Calculations on the reaction CH3CH2I* → CH3CHI* + H* on Ru(0001) precovered with 1.3 DMBD per nm² (1.59 nm² cell, dmbd: 2,3-dimethylbutadiene) with r2SCAN+rVV10//rev-vdW-DF2 (remark: the same calculation in rev-vdW-DF2 missed its lab check on clean surfaces' barriers; only an estimate, as no saddle converged; the clean surface's cell may differ in width; the clean surface's value is doubtful; further bonds break past the saddle; the top lies below the separated reactants or products) yield an energy of the transition state less that on the clean surface, both relative to the gas of 0.68 eV.